First-principles data

Crystal & Symmetry & System & Theory & Remark & ΔE$_{Stokes}$(Ce³⁺) [eV] \\
\hline
CaSiN$_{2}$ (calcium silicon nitride) & P2$_{1}$2$_{1}$2$_{1}$, orthorhombic & - & PBEsol ΔSCF & - & 0.26 \\
ordered Sr$_{0.25}$Ca$_{0.75}$Lu$_{2}$O$_{4}$ & Pmn2$_{1}$, orthorhombic & site: Ca1 & r2SCAN+U ΔSCF & - & 0.30 \\
Sr$_{3}$SiO$_{5}$ (tristrontium silicate) & P4/ncc, tetragonal & site: Sr1 & PBEsol ΔSCF & - & 0.29 \\
Gd$_{7}$O$_{24}$ScSi$_{6}$ & R3, rhombohedral & - & r2SCAN+U ΔSCF & - & 0.83 \\
BCaClN$_{2}$Sr & Pnma, orthorhombic & - & r2SCAN+U ΔSCF & - & 0.55 \\
LiGd2SiB3O10 & P21 & - & r2SCAN+U ΔSCF & - & 0.20 \\
La$_{2}$Mg$_{3}$O$_{12}$Si$_{3}$ & I4$_{1}$/acd, tetragonal & - & r2SCAN+U ΔSCF & in a strongly distorted host & 0.37 \\
Gd$_{2}$Si$_{2}$O$_{7}$ (gadolinium pyrosilicate) & P2$_{1}$/c, monoclinic & - & r2SCAN+U ΔSCF & - & 0.44 \\
AlCa$_{2}$FO$_{4}$Sr & I4/mcm, tetragonal & - & PBEsol ΔSCF & - & 0.17 \\
Ba$_{2}$Br$_{2}$H$_{5}$Na$_{2}$Rb & I4/mmm, tetragonal & - & r2SCAN+U ΔSCF & - & 0.61 \\
CaCs$_{2}$F$_{2}$H$_{2}$ & I4/mmm, tetragonal & - & PBEsol ΔSCF & - & 0.24 \\
B$_{3}$Ba$_{5}$BrO$_{9}$ & C222$_{1}$, orthorhombic & site: Ba4 & r2SCAN+U ΔSCF & - & 0.49 \\